Calculated properties

r2SCAN meta-GGA predicts that LaNi2P2 [I4/mmm, No. 139] (at 2.5 gigapascals) has a resistivity times mean free path, ρλ (along c) of 12.69 10⁻¹⁶ Ω m². r2SCAN meta-GGA predicts that SrPtGa2Si [I4mm, No. 107] has a resistivity times mean free path, ρλ (along c) of 14.43 10⁻¹⁶ Ω m². r2SCAN meta-GGA gives Pt3Te2 [R32, No. 155] a resistivity times mean free path, ρλ (along c) of 23.76 10⁻¹⁶ Ω m². GGA-PBEsol gives TaAu3Zn2 [P4/mmm, No. 123] a resistivity times mean free path, ρλ (along c) of 17.17 10⁻¹⁶ Ω m². r2SCAN meta-GGA predicts that LaPt4Pd [P-6m2, No. 187] has a resistivity times mean free path, ρλ (along c) of 8.491 10⁻¹⁶ Ω m². r2SCAN meta-GGA gives HfRuRh2B [P4/mmm] a resistivity times mean free path, ρλ (along c) of 9.421 10⁻¹⁶ Ω m². r2SCAN meta-GGA gives Ba2AuCu [P4/mmm, No. 123] a resistivity times mean free path, ρλ (along c) of 12.23 10⁻¹⁶ Ω m². r2SCAN meta-GGA predicts that Ti2PtCuIn2 [P-6m2] has a resistivity times mean free path, ρλ (along c) of 5.256 10⁻¹⁶ Ω m².